Simulation summary

At the PBEsol on r2SCAN+rVV10 geometries level, a free-standing (111) film of 6 cation layers cut from polar orthorhombic (Pca21) ZrO2 (polar axis c, 1×2 cell, with 2 × (OH⁻ added on the positive face and H⁺ added on the negative face), doped with 2 Al for Zr and 1 O vacancy per 92 Å² cell, dopants in the outermost cation layer at the polarization's negative face) (remark: not checked against measurements; includes a lasting rearrangement of the host) shows a solution energy (taking up corundum and giving off monoclinic ZrO2) of 0.514 eV per Al. At the one-shot HSE06 on r2SCAN+rVV10 orbitals and geometries level, a substrate-free HfO₂ film with a thickness of 6 cation layers, cut parallel to the (010) plane of the polar Pca21 crystal (polar axis c, 2×1 cell, bare, doped with 2 Al for Hf and 1 O vacancy per 53 Å² cell, dopants in the second cation layer at the face with the higher vacuum level before doping) (remark: not checked against measurements) shows a solution energy (taking up corundum and giving off monoclinic HfO2) of 0.459 eV per Al.